DFT results

formula  symmetry  method  electrons per atom (filled shells, H 1s)  band centre from the valence band top (filled shells, H 1s) [eV]  electrons per atom (filled shells, I 5p)  band centre from the valence band top (filled shells, I 5p) [eV]  electrons per atom (filled shells, Cl 3p)  band centre from the valence band top (filled shells, Cl 3p) [eV]
monoclinic C$_{5}$H$_{3}$Cl$_{2}$HgI$_{2}$N  C2/c  r2SCAN+rVV10  0.7  -6.60  5.4  -1.25  5.0  -3.54